First-principles data

Compound	System	Method	Remark	Largest energy rise from any state to any later state along the reaction coordinate, including product desorption [eV]
α-cristobalite SiO2(101) with 4.9 single silanols per nm²	reaction O-SiH(NMe2)2* + OH → O-SiH(NMe2)(NMeCH2)* + H2O (hydrogen abstraction by a radical; following O-H* + SiH(NMe2)3 → O-SiH(NMe2)2* + HNMe2; the grafted Si is bonded to one O of the surface), 1.63 nm² cell	HSE06-D3(BJ)//r²SCAN+rVV10 with a ωB97M-V cluster correction	not checked against measurements; no saddle was found; the barrier from the intact adsorbed state is unknown	0.70